DFT results

Compound; Case; Functional; Remark; Result
H-terminated diamond(111) (one H per surface C atom); band of the C-H stretch of CH bonded to three C (3 modes per cell) at the reacting site after the step C-H* + SiMe3(NMe2) → C-SiMe3* + HNMe2, 0.9 nm² supercell; GGA-PBEsol; "not checked against measurements; the product may have lower forms"; IR band intensity per simulation cell (electric field along the surface normal) 5.0 km/mol
amorphous In-Zn oxide (In:Zn = 1:5); O atom (bonded to 4 Zn at 1.91 to 2.02 Å), defect-free, quenched sample 2; HSE06 on r2SCAN geometries; "such values missed their lab check; a learned potential made the glass"; ¹⁷O quadrupole coupling C_Q (eQV_zz/h) 3.40 MHz
SiMe3(NHSiMe3) adsorbed on amorphous Al2O3 with 7.2 OH per nm²; molecular adsorption, coverage 0.45 nm⁻²; r2SCAN+rVV10; "one small patch, and a learned potential made the glass; the surface is metastable, as it has a lower form"; "net charge of the adsorbed species by Bader partitioning 0.05 e; E_vac(after adsorption) − E_vac(before adsorption) -0.14 eV"
amorphous phase of In-Ga-Zn-O with 4:2:3 cation stoichiometry; "Ga atom (with a share of the trapped electrons; neighbours O at 1.86, 1.90 and 1.94 Å; nearest metal In at 2.76 Å; 3.07 Å from the defect) at interstitial H (charge -1; as a hydroxyl; nearest metals Zn at 2.7 Å, Ga at 2.7 Å, Zn at 2.7 Å, In at 2.8 Å and In at 3.0 Å)"; HSE06 on r2SCAN geometries; "such values missed their lab check; a learned potential made the glass; metals trap two of the electrons, and in HSE06 such forms are almost never as stable as charge +1; includes a lasting rearrangement of the glass"; "C_Q(⁷¹Ga) 17.7 MHz; electric field gradient asymmetry parameter 0.66"
SiO2 (amorphous, dried, strained and exposed Si, free OH: 1.4/nm²); "C atom (bonded to H and 2 N; C-N 1.31 to 1.37 Å) of intact adsorbed 1,2,4-triazole, surface coverage 0.69 nm⁻²"; PBEsol ΔSCF on r2SCAN+rVV10 geometries; "its lab check passed, but had no case like this; one small patch, and a learned potential made the glass; the surface is metastable, as it has a lower form"; BE(C 1s) relative to E_vac of the surface prior to adsorption (single-line experimental calibration) 293.70 eV
a free-standing (-111) film of 5 cation layers cut from monoclinic (P21/c) ZrO2; with 4 H2O taken up on each face per 44 Å² cell; r2SCAN+rVV10; "the same calculation in HSE06 missed its lab check; some molecules are loosely bound and turn easily; sensitive to the arrangement of H; the k-mesh can miss a band edge"; average bulk-referenced IP of the two surfaces 5.56 eV
a regular O atom near the interface of amorphous HfO2 on amorphous In3GaZn2O8; 2.8 Å into the amorphous In3GaZn2O8 from interface 2, total charge +1, reaction: O-H → H on another O, sought towards the channel's middle; r²SCAN; "one path at one site in one model; an end point may not be fully relaxed; the start is hardly a minimum; the products have a lower arrangement; not checked against measurements"; reaction energy, ΔE -0.43 eV
amorphous SiBCN with 8% H (modelled as Si28B24N54C8H10); reaction B-N + NH3 → B-NH2 + H-N of one molecule with one B-N bond, at one 1.45 Å bond picked as typical, with the attacked B bonded to 2 N and 1 C, and the leaving N to 1 B and 2 Si at angles of 104° and 116° to the bond; r2SCAN+rVV10; "barely checked against measurements; the glass is a bond-switching model; this glass's gap and easiest reactions may be those of defects; probably about 0.2 eV too low, to judge by coupled cluster on molecules; the attacked bond doesn't fully break"; relative TS energy ΔETS (w.r.t. the gas-phase reactant and guest-free glass) 2.20 eV
gas-phase dissociative ionization e⁻ + HfCp2Me2 → HfCp2Me⁺ + CH3 + 2 e⁻; -; ωB97M-V//ωB97X-D3(BJ); not checked against measurements; 0 K thermochemical threshold energy 8.51 eV
gas-phase reaction TeClI → TeCl + I; -; a collision-limit estimate on PBE0-D3(BJ); "not checked against measurements; spin-orbit coupling is treated only roughly"; "log10 k∞ (s⁻¹), upper bound, 200 °C -2.6; log10 k∞ (s⁻¹), upper bound, 300 °C 0.5; log10 k∞ (s⁻¹), upper bound, 400 °C 2.7"
gas-phase ion-pair formation e⁻ + SeH(SMe) → SeH⁻ + SMe⁺ + e⁻; -; B2GP-PLYP-D3(BJ)//ωB97X-D3(BJ); not checked against measurements; 0 K thermochemical threshold energy 9.35 eV
Cl-terminated (-111) surface of monoclinic HfO2 with 9.2 Cl atoms per nm²; top Hf atom (originally bonded to 4 O and 3 Cl) carrying 3 acac (the surface has 3 Cl fewer), surface unit cell of 1.31 nm²; r2SCAN+rVV10; "a state may be metastable; crowded by its periodic images; includes the strain of a crowded layer"; "Bader atomic charge of Hf 2.77 e; overall QTAIM (Bader) charge of the ligands -1.97 e; outward relaxation of the Hf atom 4.29 Å; length of the shortest bond between Hf and a surface atom 2.61 Å; residual coordination number of the Hf atom to the surface 1"